With G₀W₀@r²SCAN, with the vacuum from r²SCAN, we obtain for the (110) surface of petedunnite (CaZnSi2O6) in C2/c (remark: about 0.6 eV more on a face of like energy) a one-shot GW electron affinity at the most stable facet of 2.10 eV and an ionisation energy of the most stable surface (G₀W₀) of 9.45 eV.
Calculations on strontium calcium fluoride (SrCa26F54) in No. 225 with r2SCAN meta-GGA yield a magnetization M of 0.00 μB/atom.